At the N12-SX level, a (010)-oriented Ag1 Ga1 Se3 Zn1 surface [Cm] (t_film = 6.0 Å) shows a calculated direct gap E_g,dir of 2.508 eV.

At the r2SCAN meta-GGA level, a (010)-oriented Ga2 Se1 Te2 surface [Cc] (t_film = 7.0 Å) shows an electron affinity of 3.9 eV.

According to HSE06 hybrid DFT, a (100)-oriented As2 Ga2 In1 Sb1 surface [I-4m2] (t_film = 8.4 Å) has an ionization potential of 5.0 eV.

At the r2SCAN meta-GGA level, Cu1 Fe2 Ti3 [P4/mmm] shows a unit-cell parameter a of 2.938 Å, a c of 9.198 Å, a density ρ of 6.668 g/cm3, a mean NN distance of 2.562 Å and an average nearest-neighbor distance around Ti (CN = 8) of 2.583 Å.

At the DFT (PBEsol) level, a (0001)-oriented Hf3 In3 Zr1 surface [P6_3/m] (t_film = 5.0 Å) shows an electronic DOS in a window of about ±0.2 eV centered on the Fermi energy of 0.985 states/eV per atom.

According to r²SCAN+rVV10, substitutional I on the Te site (I(Te)) (site 3 of 3) in silicon monotelluride (SiTe) [P-3m1] (substitution level 1/24) has a unit-cell parameter a of 3.865 Å, a c of 23.93 Å, a doped-site bond distance d_avg, averaged over the 3 nearest neighbours of 2.973 Å and a volumetric strain based on volume per atom of 0.212 %.

At the DFT (PBEsol) level, a (101)-oriented C2 N1 Zr6 surface [P4_2/mnm] (t_film = 9.5 Å) shows a surface formation energy of 2.5 J/m².

At the MACE-MPA-0 (machine-learned potential) level, substitutional Rh on the Zn site (Rh(Zn)) in stannite copper zinc tin sulfide (substitution level 1/4) shows a ΔE_sub of 1.7 eV.

At the r²SCAN+rVV10 level, substitutional Cd on the Si site (Cd(Si)) in C40 chromium disilicide [P6_222] (substitution level 1/18) shows a net spin magnetisation per cell of 2 Bohr magnetons and a maximum site-projected spin moment of 0.846 Bohr magnetons.

At the r2SCAN meta-GGA level, substitutional Ni on the Pt site (Ni(Pt)) (next to 3 Co, 3 Cu and 6 Pt) in Co2 Cu3 Pt2 [R3m] (12.5% Ni substitution) shows an electronic DOS in a window of about ±0.4 eV centered on the Fermi energy of 0.653 states/eV per atom, a spin polarization near the Fermi level of -47.22 %, a net spin magnetisation per cell of 16.75 Bohr magnetons and a maximum site-projected spin moment of 2.063 Bohr magnetons.

According to r2SCAN meta-GGA, a (100)-oriented Ag2 Ge1 Hg1 Se4 surface [I-42m] (t_film = 11.8 Å) has a surface formation energy of 0.4 J/m².

According to r²SCAN+rVV10, the (111) surface of vacancy-ordered double perovskite Rb2ZrCl6 [Fm-3m] (5.8 Å film) has a surface formation energy of 0.1 J/m².

According to r2SCAN meta-GGA, a neutral vacancy on the Fr sublattice (V(Fr)) in Cd1 Cl3 Fr1 [Pm-3m] (40 atoms/cell) (remark: doubtful) has a net spin magnetisation per cell of 1 Bohr magnetons.

According to DFT (PBEsol), a (10-10)-oriented As1 Ir1 Zr1 surface [P-62m] (t_film = 22.7 Å) has an electron work function of 3.7 eV.

At the PET-OMat-S (machine-learned potential) level, Cd substituting for Pd (10-fold site) in ScPdSn [P-62c] (1 in 12) shows a ΔE_sub of 1.7 eV.

At the PET-MAD-S 1.6 (machine-learned potential) level, the (110) face of disilver trioxide (Ag2O3) [Fdd2] (t_film = 16.2 Å) shows a surface formation energy of 1.6 J/m².

According to r²SCAN-L, substitutional Zr on the Sc site (Zr(Sc)) in In1 Ru3 Sc4 [P4/mmm] (substitution level 1/16) has an electronic DOS in a window of about ±0.4 eV centered on the Fermi energy of 0.524 states/eV per atom.

According to r2SCAN meta-GGA, substitutional Co on the Ge site (Co(Ge)) (6-fold site) in titanite-type CaGe2O5 [C2/c] (substitution level 1/8) has a unit-cell parameter a of 6.521 Å, a cell length b of 8.782 Å, a c of 6.884 Å, a doped-site bond distance d_avg, averaged over the 6 nearest neighbours of 1.890 Å and a volumetric strain based on volume per atom of -0.904 %.

At the DFT (PBEsol) level, Co substituting for Ni in LaIr3Ni2 [P6/mmm] (1 in 12) shows an electronic DOS in a window of about ±0.4 eV centered on the Fermi energy of 0.973 states/eV per atom, a spin polarization near the Fermi level of -1.92 %, a net spin magnetisation per cell of 0.406 Bohr magnetons and a maximum site-projected spin moment of 0.396 Bohr magnetons.

At the HSE06 hybrid DFT level, the (010) surface of Nb2Ni2GeSi [Pmc21] (14.2 Å film) shows an electronic DOS in a window of about ±0.2 eV centered on the Fermi energy of 0.532 states/eV per atom.

At the PET-MAD-S 1.6 (machine-learned potential) level, As3 Ba1 Cu3 Sr2 [R32] shows a G_Hill of 36.29 GPa, a Hill Young's modulus E_H of 89.93 GPa, a frequency of the highest optical mode at Γ in the computed cell of 212.8 cm^-1, an enthalpy of mixing ΔH_mix from the P-6m2 end members SrCuAs and BaCuAs of 8.772 meV/atom, an isotropic Poisson ratio (VRH) of 0.239 and a speed of sound (longitudinal, polycrystalline) of 4.300 km/s.

According to DFT (PBEsol), a neutral vacancy on the Ba sublattice (V(Ba)) in Ba2 Bi4 Ca1 Pd3 [P-4m2] (30 atoms/cell) has an electronic DOS in a window of about ±0.4 eV centered on the Fermi energy of 0.507 states/eV per atom.

At the HISS level, a (010)-oriented Be1 S2 Zn1 surface [Cm] (t_film = 7.2 Å) shows a calculated direct gap E_g,dir of 5.021 eV.

At the r²SCAN+D3(BJ)-ATM level, Cd substituting for Zr in ZrO2 [P42/nmc] (1 in 16) shows a net spin magnetisation per cell of 2 Bohr magnetons and a maximum site-projected spin moment of 0.233 Bohr magnetons.